First-principles data

## C₁₇H₁₄O₃S₂ (space group P1̄)
r2SCAN+rVV10 results
me* (9° from [100]): 3.7 m0
effective electron mass along a direction 15° from [010]: 5.0 m0
me* at 2° from the ab-plane normal: 34 m0

## PbScRb (space group P4/nmm)
r2SCAN meta-GGA results
effective mass of electrons in the (001) plane: 1.9 m0

## NpKI₆ (space group C2/m)
r2SCAN+rVV10 results
electron effective mass along the b axis: 1.1 m0
electron effective mass along a direction 3° from [101̄]: 9.9 m0
electron effective mass along a direction 4° from [101]: 15 m0

## CsRbO₂Cl (space group Cm)
r2SCAN+rVV10 results
electron effective mass along the b axis: 6.2 m0
me* (7° from [100]): 6.2 m0
me* at 7° from the ab-plane normal: 33 m0

## HgBeS2 (space group P-4m2)
r2SCAN meta-GGA results
effective mass of electrons in the (001) plane: 0.19 m0
electron effective mass along [001]: 0.25 m0

## Ti3PoCl7 (space group P3m1)
r2SCAN+U+rVV10 results
effective mass of electrons in the (001) plane: 3.8 m0
electron effective mass along [001]: 24 m0

## CuAg₃Se₂ (space group Ibam)
r2SCAN meta-GGA results
electron effective mass along the b axis: 0.13 m0
electron effective mass along [001]: 0.24 m0
electron effective mass along [100]: 0.70 m0

## YFrS₂ (space group R3̄m)
r2SCAN+rVV10 results
effective mass of electrons in the (001) plane: 0.43 m0
electron effective mass along [001]: 0.55 m0